Computed values

When an ultrathin sheet of 12R-PbI₂ (1-layer-thick film) is calculated with LAK, the electron affinity is 3.44 eV.
We ran r²SCAN on the (001) surface plane of orthorhombic BaH₂ (7.8 Å thick film) and found that its electron affinity is 0.77 eV.
When the (112̄0) surface plane of Na₂Li₂TeSe [No. 160] (11.8 Å thick film) is calculated with r2SCAN+D3(BJ), the electron affinity is 1.95 eV.
When the (111) surface plane of Cs₂SeBr₆ [No. 225] (18.5 Å thick film) is calculated with PBEsol, the electron affinity is 4.27 eV.
When the (110) surface of ScInN2 [P4/mmm] (4.6 Å film) is calculated with r2SCAN+SOC, the electron affinity is 3.70 eV.
When the (010) surface of ZrTiO4 [Pc] (9.9 Å film) is calculated with LDA, the electron affinity is 4.42 eV.
When the (010) surface of lautite (CuAsS) [Pnma] (5.6 Å film) is calculated with PBE, the electron affinity is 3.86 eV.
We ran PBE on the (112̄0) surface plane of MgZnSe₂ [No. 156] (6.2 Å thick film) and found that its electron affinity is 3.51 eV.
When the (010) surface of Sb4Se3Te3 [C2/m] (4.1 Å film) is calculated with PBEsol, the electron affinity is 3.75 eV.
We ran HSE06 on the (100) surface plane of RuSeTe [No. 31] (9.9 Å thick film) (remark: doubtful: the step to a band edge, which was taken from another method's bands, may not hold here) and found that its electron affinity is 4.72 eV.
We ran PBE on the (100) surface plane of CdHgS₂ [No. 29] (10.8 Å thick film) and found that its electron affinity is 4.63 eV.
We ran SCAN on the (100) surface plane of In₂AlAs₂Sb [No. 44] (4.4 Å thick film) and found that its electron affinity is 3.74 eV.